Calculations on the neutral H_i defect in Pd3Rh (space group No. 221) (32-atom cell, Pd-rich) with PET-OMAD-S (machine-learned potential) yield a formation energy of -0.13 eV.
With MACE-MPA-0 (machine-learned potential), we obtain for a (010)-oriented surface of NiFeY2Ge4 (space group No. 38) (10.2 Å film) (remark: doubtful: the cells may differ in a second way, such as a distortion that only some of them made, so their differences needn't come from the stated change) a surface energy of 1.18 J/m2.
With PET-MAD-S 1.6 (machine-learned potential), we obtain for the (100) surface of SrInP (space group Pnma) (7.4 Å film) a surface energy of 0.90 J/m2.
Calculations on Al5NiPd4 (space group No. 123) with r2SCAN yield a formation energy of -0.85 eV/atom.
Calculations on the Pb_Mg defect in MnMgP (space group No. 129) (1 in 8) with HSEsol yield a density of states within about 0.4 eV of the Fermi level of 0.194 states/eV per atom, a spin polarisation near the Fermi level of -82.40 %, a net spin moment of the cell of 32 μB and a largest spin moment on one atom of 3.959 μB.
With MS-B86bl, we obtain for a (11-20)-oriented surface of NdRbO2 (space group No. 166) (3.6 Å film) a largest spin moment on one atom of 2.663 μB.
Calculations on the Pt_As defect in enargite Cu3AsS4 (1 in 4) with HSE06 yield a density of states within about 0.4 eV of the Fermi level of 0.108 states/eV per atom.
Calculations on CdRbSbBr2Cl4 (space group No. 5) with LDA (remark: doubtful: it includes the strain energy of another functional's geometry) yield a formation energy of -1.31 eV/atom.